{"formula": "TiAlN2", "sg": "I41/amd", "case": "I migration by the interstitial mechanism, at rest I takes a site of N and pushes that atom out, in the fastest direction, within the (001) plane", "xc": "RPBE + harmonic transition-state theory on rescaled r2SCAN geometries and vibrations", "remark": "not checked against measurements; the small cell strains the interstitial, raising its energy; the small cell strains the saddle, raising its energy; one saddle of the network is mostly a move of host atoms, with an assumed prefactor; a lower path may have been missed; most of the impurity would be trapped at vacancies, so a measured diffusivity would be lower; reaching this path from the most stable site may cost more", "common logarithm of the diffusion constant in m² s⁻¹ at 100 °C": -55.6, "common logarithm of the diffusion constant in m² s⁻¹ at 400 °C": -34.2, "common logarithm of the diffusion constant in m² s⁻¹ at 800 °C": -24.2, "Arrhenius activation energy Ea of diffusion at 400 °C [eV]": 3.57, "log10 of the diffusion pre-exponential factor D0 (m²/s) at 400 °C": -7.4}
{"formula": "Ti2AlC", "sg": "P63/mmc", "case": "Cl migration by the interstitial mechanism, in the fastest direction, within the (001) plane", "xc": "RPBE + harmonic transition-state theory on rescaled r2SCAN geometries and vibrations", "remark": "not checked against measurements; one saddle of the network is mostly a move of host atoms, with an assumed prefactor; a lower path may have been missed; most of the impurity would be trapped at vacancies, so a measured diffusivity would be lower", "common logarithm of the diffusion constant in m² s⁻¹ at 100 °C": -19.7, "common logarithm of the diffusion constant in m² s⁻¹ at 400 °C": -13.4, "common logarithm of the diffusion constant in m² s⁻¹ at 800 °C": -10.4, "Arrhenius activation energy Ea of diffusion at 400 °C [eV]": 1.05, "log10 of the diffusion pre-exponential factor D0 (m²/s) at 400 °C": -5.5}
{"formula": "Pt", "sg": "Fm-3m", "case": "P(i) diffusion", "xc": "r2SCAN+rVV10 + harmonic transition-state theory on rescaled r2SCAN geometries and vibrations", "remark": "not checked against measurements; run without spin, though r2SCAN would give the crystal moments; the small cell strains the saddle, raising its energy; most of the impurity would be trapped at vacancies, so a measured diffusivity would be lower", "common logarithm of the diffusion constant in m² s⁻¹ at 100 °C": -21.6, "common logarithm of the diffusion constant in m² s⁻¹ at 400 °C": -14.7, "common logarithm of the diffusion constant in m² s⁻¹ at 800 °C": -11.5, "Arrhenius activation energy Ea of diffusion at 400 °C [eV]": 1.14, "log10 of the diffusion pre-exponential factor D0 (m²/s) at 400 °C": -6.2}
{"formula": "tantalum nitride (Ta2N)", "sg": "P-31m", "case": "Ar(i) diffusion, direction of maximum diffusivity, which lies in the (001) plane", "xc": "PBEsol + harmonic transition-state theory on rescaled r2SCAN geometries and vibrations", "remark": "not checked against measurements; the lowest interstitial has a host atom off its site, which may take a high barrier to reach; in the undisturbed crystal it would dissolve less, bind to vacancies more strongly and perhaps move faster; the small cell strains the saddle, raising its energy; most of the impurity would be trapped at vacancies, so a measured diffusivity would be lower", "common logarithm of the diffusion constant in m² s⁻¹ at 100 °C": -16.1, "common logarithm of the diffusion constant in m² s⁻¹ at 400 °C": -12.1, "common logarithm of the diffusion constant in m² s⁻¹ at 800 °C": -10.3, "Arrhenius activation energy Ea of diffusion at 400 °C [eV]": 0.66, "log10 of the diffusion pre-exponential factor D0 (m²/s) at 400 °C": -7.2}
{"formula": "an extra He atom in amorphous Ta4N5", "case": "mean over cells, no tunneling", "xc": "PBEsol + harmonic transition-state theory on rescaled r2SCAN geometries and vibrations", "remark": "not checked against measurements; a cell of the glass isn't fully settled; the settled glass's own saddles weren't calculated, which makes the barrier unsure; for H in metallic glasses such barriers are mostly above the measured ones; a learned potential made the glass; may be off by several orders of magnitude", "log10 diff. coeff. (m²/s) at 25 °C": -52.7, "log10 diff. coeff. (m²/s) at 100 °C": -43.4, "log10 diff. coeff. (m²/s) at 400 °C": -27.0}
{"formula": "vanadium nitride (VN)", "sg": "P-6m2", "case": "Cl(i) diffusion, kick-out configuration with Cl in place of N at the energy minimum, transport along the fastest axis [001]", "xc": "RPBE + harmonic transition-state theory on rescaled r2SCAN geometries and vibrations", "remark": "not checked against measurements; the lowest interstitial has a host atom off its site, which may take a high barrier to reach; in the undisturbed crystal it would dissolve less, bind to vacancies much more strongly and perhaps move faster; the small cell strains the interstitial, raising its energy; the small cell strains the saddle, raising its energy; one saddle of the network is mostly a move of host atoms, with an assumed prefactor; a lower path may have been missed; most of the impurity would be trapped at vacancies, so a measured diffusivity would be lower", "common logarithm of the diffusion constant in m² s⁻¹ at 100 °C": -69.9, "common logarithm of the diffusion constant in m² s⁻¹ at 400 °C": -42.1, "common logarithm of the diffusion constant in m² s⁻¹ at 800 °C": -28.9, "Arrhenius activation energy Ea of diffusion at 400 °C [eV]": 4.66, "log10 of the diffusion pre-exponential factor D0 (m²/s) at 400 °C": -7.1}
{"formula": "single F atom inserted into amorphous Ti35Al15N50", "case": "mean of per-cell values, not corrected for tunneling", "xc": "RPBE + harmonic transition-state theory on rescaled r2SCAN geometries and vibrations", "remark": "not checked against measurements; the glass itself settled at a saddle, which makes this unsure; a cell of the glass isn't fully settled; the settled glass's own saddles weren't calculated, which makes the barrier unsure; a most stable site has a host atom moved to another place, and a lower one may have been missed; for H in metallic glasses such barriers are mostly above the measured ones; a learned potential made the glass; may be off by several orders of magnitude", "log10 diff. coeff. (m²/s) at 25 °C": -53.6, "log10 diff. coeff. (m²/s) at 100 °C": -44.1, "log10 diff. coeff. (m²/s) at 400 °C": -27.4}
{"formula": "titanium silicide (TiSi)", "sg": "Pnma", "case": "I(i) diffusion, stable site: I in place of Si, Si pushed out, slowest path, the [010] direction", "xc": "PBEsol + harmonic transition-state theory on rescaled r2SCAN geometries and vibrations", "remark": "not checked against measurements; the lowest interstitial has a host atom off its site, which may take a high barrier to reach; in the undisturbed crystal it would dissolve less, bind to vacancies much more strongly and perhaps move faster; the small cell strains the interstitial, raising its energy; the small cell strains the saddle, raising its energy; one saddle of the network is mostly a move of host atoms, with an assumed prefactor; most of the impurity would be trapped at vacancies, so a measured diffusivity would be lower", "common logarithm of the diffusion constant in m² s⁻¹ at 100 °C": -41.4, "common logarithm of the diffusion constant in m² s⁻¹ at 400 °C": -26.1, "common logarithm of the diffusion constant in m² s⁻¹ at 800 °C": -19.0, "Arrhenius activation energy Ea of diffusion at 400 °C [eV]": 2.54, "log10 of the diffusion pre-exponential factor D0 (m²/s) at 400 °C": -7.1}
{"formula": "molybdenum phosphide (MoP)", "sg": "P-6m2", "case": "C(i) diffusion, direction of minimum diffusion coefficient: [001]", "xc": "PBEsol + harmonic transition-state theory on rescaled r2SCAN geometries and vibrations", "remark": "not checked against measurements; most of the impurity would be trapped at vacancies, so a measured diffusivity would be lower", "common logarithm of the diffusion constant in m² s⁻¹ at 100 °C": -32.2, "common logarithm of the diffusion constant in m² s⁻¹ at 400 °C": -20.4, "common logarithm of the diffusion constant in m² s⁻¹ at 800 °C": -14.9, "Arrhenius activation energy Ea of diffusion at 400 °C [eV]": 1.96, "log10 of the diffusion pre-exponential factor D0 (m²/s) at 400 °C": -5.7}
{"formula": "Ti2N", "sg": "P42/mnm", "case": "Ar migration by the interstitial mechanism, in the fastest direction, along [001]", "xc": "r2SCAN + harmonic transition-state theory", "remark": "not checked against measurements; one saddle of the network is mostly a move of host atoms, with an assumed prefactor; in at least one functional the barrier is too small to resolve; rough, as the barrier is comparable to kT", "common logarithm of the diffusion constant in m² s⁻¹ at 100 °C": -7.6, "common logarithm of the diffusion constant in m² s⁻¹ at 400 °C": -7.5, "common logarithm of the diffusion constant in m² s⁻¹ at 800 °C": -7.5, "Arrhenius activation energy Ea of diffusion at 400 °C [eV]": 0.02, "log10 of the diffusion pre-exponential factor D0 (m²/s) at 400 °C": -7.4}
{"formula": "zirconium boride (ZrB2)", "sg": "P6/mmm", "case": "C(i) diffusion, C replacing and ejecting B, fast direction in (001)", "xc": "r2SCAN+rVV10 + harmonic transition-state theory on rescaled r2SCAN geometries and vibrations", "remark": "not checked against measurements; most of the impurity would be trapped at vacancies, so a measured diffusivity would be lower", "common logarithm of the diffusion constant in m² s⁻¹ at 100 °C": -23.5, "common logarithm of the diffusion constant in m² s⁻¹ at 400 °C": -15.7, "common logarithm of the diffusion constant in m² s⁻¹ at 800 °C": -12.1, "Arrhenius activation energy Ea of diffusion at 400 °C [eV]": 1.30, "log10 of the diffusion pre-exponential factor D0 (m²/s) at 400 °C": -6.0}
{"formula": "tantalum carbide (TaC)", "sg": "Fm-3m", "case": "I(i) diffusion, in its equilibrium configuration I kicks out a host C atom and occupies its site", "xc": "PBEsol + harmonic transition-state theory on rescaled r2SCAN geometries and vibrations", "remark": "not checked against measurements; the small cell strains the interstitial, raising its energy; the small cell strains the saddle, raising its energy; a lower path may have been missed; most of the impurity would be trapped at vacancies, so a measured diffusivity would be lower", "common logarithm of the diffusion constant in m² s⁻¹ at 100 °C": -78.3, "common logarithm of the diffusion constant in m² s⁻¹ at 400 °C": -46.5, "common logarithm of the diffusion constant in m² s⁻¹ at 800 °C": -31.8, "Arrhenius activation energy Ea of diffusion at 400 °C [eV]": 5.28, "log10 of the diffusion pre-exponential factor D0 (m²/s) at 400 °C": -7.0}